* Ti2VCN2 (I4/mmm, #139), neutral N-on-C antisite defect, 30-site supercell, all Δμ = 0 relative to the elemental phases: PBEsol defect formation energy -1.5 eV
* Zn7S4Se3 (R3, #146), neutral S vacancy (site 2 of 2), 28-site supercell, all Δμ = 0 relative to the elemental phases: PET-MAD-S 1.6 (machine-learned potential) defect formation energy 4.1 eV
* Mg6ZnAl (C2/m, #12), neutral Zn interstitial, 32-site supercell, all Δμ = 0 relative to the elemental phases: PET-MAD-S 1.6 (machine-learned potential) defect formation energy 0.8 eV
* MgZr3Ni8 (Cm, #8), neutral Ni vacancy (site 4 of 4), 36-site supercell, all Δμ = 0 relative to the elemental phases: HSE06 (remark: doubtful: it includes the strain energy of another functional's geometry) defect formation energy 2.1 eV
* BiIn2SbTe6 (Cm, #8), neutral Cu in an interstitial position, 30-site supercell, all Δμ = 0 relative to the elemental phases: rVV10 defect formation energy 0.5 eV
* NbPd5Al (P4/mmm, #123), neutral Al interstitial, 28-site supercell, all Δμ = 0 relative to the elemental phases: HSE06 (remark: doubtful: it includes the strain energy of another functional's geometry) defect formation energy -0.4 eV
* RhPtPd6 (P4/mmm), neutral Rh vacancy, 32-atom cell, from the pure elements: PET-MAD-S 1.6 (machine-learned potential) defect formation energy 1.1 eV
* RuAsP (P2/m), neutral As vacancy, 24-atom cell, from the pure elements: r2SCAN defect formation energy 3.3 eV
* Hf4ZrSTe9, neutral Te vacancy (site 4 of 9) in a sheet, 30-site supercell, all Δμ = 0 relative to the elemental phases: PBEsol defect formation energy 2.5 eV
* weberite-type Na2NiCrF7, neutral Ni-on-Cr antisite defect, 44-site supercell, all Δμ = 0 relative to the elemental phases: r2SCAN+rVV10 (remark: not the ground state; doubtful: it includes the strain energy of another functional's geometry) defect formation energy 4.4 eV
* Ta4WC2N3 (P3m1), neutral W vacancy, 40-atom cell, from the pure elements: r2SCAN defect formation energy 5.2 eV
* La2Pd4Ga3Si (C222, #21), neutral Ga vacancy (5-fold site), 30-site supercell, all Δμ = 0 relative to the elemental phases: HSE06 (remark: doubtful: it includes the strain energy of another functional's geometry) defect formation energy 1.8 eV
* Cd3ZnS2Se2 (Cmm2), neutral Cd-on-Zn antisite, 32-atom cell, from the pure elements: HSE06 (remark: doubtful: it includes the strain energy of another functional's geometry) defect formation energy 0.3 eV
* Ca2IrCuN (P4/mmm, #123), neutral Ir vacancy, 30-site supercell, all Δμ = 0 relative to the elemental phases: BEEF-vdW (remark: doubtful: it includes the strain energy of another functional's geometry) defect formation energy 1.9 eV
* BaHfAs2 (P63/mmc, #194), neutral Hf vacancy, 32-site supercell, all Δμ = 0 relative to the elemental phases: BEEF-vdW (remark: doubtful: it includes the strain energy of another functional's geometry) defect formation energy 5.0 eV
* BaPb2S3 (P-3m1, #164), neutral Pb-on-S antisite defect (next to 6 Pb), 24-site supercell, all Δμ = 0 relative to the elemental phases: r2SCAN defect formation energy 3.6 eV
* Ta5MoN6 (P-6, #174), neutral Mo-on-Ta antisite defect (site 3 of 4), 36-site supercell, all Δμ = 0 relative to the elemental phases: HSE06 (remark: doubtful: it includes the strain energy of another functional's geometry) defect formation energy 2.8 eV
* BaAu3Bi3 (P63/m, #176), neutral Au vacancy, 28-site supercell, all Δμ = 0 relative to the elemental phases: PET-OMat-S (machine-learned potential) defect formation energy 0.7 eV
* Ga5AlNP5 (Pm, #6), neutral Li in an interstitial position, 24-site supercell, all Δμ = 0 relative to the elemental phases: vdW-DF3-opt2 (remark: doubtful: it includes the strain energy of another functional's geometry) defect formation energy 0.0 eV
* La3Co2Sn7 (P2/m, #10), neutral Sn-on-Co antisite defect, 24-site supercell, all Δμ = 0 relative to the elemental phases: PBEsol defect formation energy 1.8 eV
* Ti2Rh2Ni2GaAl (P-4m2), neutral Al-on-Ga antisite, 32-atom cell, from the pure elements: r2SCAN defect formation energy -0.5 eV
* SbSI (C2/m, #12), neutral He in an interstitial position, 36-site supercell, all Δμ = 0 relative to the elemental phases: vdW-DF2 (remark: doubtful: it includes the strain energy of another functional's geometry) defect formation energy 0.4 eV
* Mg3Cd2HgTe6 (Cm, #8), neutral Te vacancy (site 6 of 6), 36-site supercell, all Δμ = 0 relative to the elemental phases: N12 defect formation energy 3.0 eV
* MgPb4Se5 (C2/m, #12), neutral Se-on-Pb antisite defect (site 1 of 2), 30-site supercell, all Δμ = 0 relative to the elemental phases: r2SCAN-L (remark: doubtful: it includes the strain energy of another functional's geometry) defect formation energy 2.5 eV
* Y8SiAs4S3 (R-3m, #166), neutral Ne in an interstitial position, 32-site supercell, all Δμ = 0 relative to the elemental phases: PET-OMAD-S (machine-learned potential) defect formation energy 3.3 eV
* WMo2S6 (Cm), neutral Mo vacancy, 36-atom cell, from the pure elements: r2SCAN+D3(BJ)-ATM (remark: doubtful: it includes the strain energy of another functional's geometry) defect formation energy 7.2 eV
* VIr6Rh (P4/mmm, #123), neutral H in an interstitial position, 32-site supercell, all Δμ = 0 relative to the elemental phases: PET-OMAD-S (machine-learned potential) defect formation energy 0.5 eV
* Hf3GaN2 (P63/mmc), neutral C interstitial, 48-atom cell, from the pure elements: r2SCAN+SOC (remark: doubtful: it includes the strain energy of another functional's geometry) defect formation energy 2.1 eV
* TaNbWCo9 (Amm2), neutral Ta-on-Co antisite (next to 8 Co, 2 Nb, 1 Ta and 1 W), 24-atom cell, from the pure elements: TM (remark: doubtful: it includes the strain energy of another functional's geometry) defect formation energy 1.6 eV
* Zn2SeTe (P3m1, #156), neutral Te vacancy (site 3 of 4), 48-site supercell, all Δμ = 0 relative to the elemental phases: LDA (remark: doubtful: it includes the strain energy of another functional's geometry) defect formation energy 3.8 eV
* MnCo2Si (P4/mmm), neutral Mn vacancy, 32-atom cell, from the pure elements: PBEsol defect formation energy 1.6 eV
* Sc5In2AlN8 (P2/m, #10), neutral H in an interstitial position, 32-site supercell, all Δμ = 0 relative to the elemental phases: PBEsol defect formation energy 1.1 eV